Computed values

crystal, space group, system, method, remark, result
monoclinic P8Sr5, C2/m, "P vacancy defect, site 4i at 0.45 0 0.34, in the growth that favours it most", r²SCAN+rVV10 with HSE06 band edges, -, formation energy at the VBM for charge state +3 0.77 eV; formation energy at the VBM for charge state +2 0.32 eV; formation energy at the VBM for charge state +1 0.31 eV; formation energy at the VBM for charge state -1 3.88 eV
1T-hafnium disulfide, P-3m1, "Sc replacing Hf, in the growth that favours it most", r²SCAN+rVV10 with HSE06 band edges, -, formation energy at the VBM for charge state +1 1.83 eV; formation energy at the VBM for charge state 0 1.18 eV; formation energy at the VBM for charge state -1 1.21 eV
orthorhombic ordered CdTe0.75S0.25, Pmm2, "vanadium replacing Cd, site 1b at 0 0.5 0.06, in the growth that favours it most", r²SCAN+rVV10 with HSE06 band edges, -, formation energy at the VBM for charge state +2 1.33 eV; formation energy at the VBM for charge state +1 0.86 eV; formation energy at the VBM for charge state 0 1.48 eV; formation energy at the VBM for charge state -1 3.58 eV
monoclinic AgInSSe, Cc, "In vacancy defect, in the growth that favours it most", r²SCAN+rVV10 with HSE06 band edges, further charges may be stable, formation energy at the VBM for charge state +3 2.33 eV; formation energy at the VBM for charge state +2 2.18 eV; formation energy at the VBM for charge state +1 2.29 eV; formation energy at the VBM for charge state 0 2.46 eV; formation energy at the VBM for charge state -1 3.06 eV; formation energy at the VBM for charge state -2 3.90 eV